Computed values

DFT-r2SCAN gives O7 P2 Sn1 (P-1) a Bader partial charge averaged over Sn sites of 2.79 e, a Bader partial charge averaged over P sites of 3.92 e and a Bader partial charge averaged over O sites of -1.52 e. DFT-r2SCAN predicts that La4Sn2C (I4/mmm) has a Bader partial charge averaged over La sites of 1.47 e, a Bader partial charge averaged over Sn sites of -1.96 e and a Bader partial charge averaged over C sites of -1.96 e.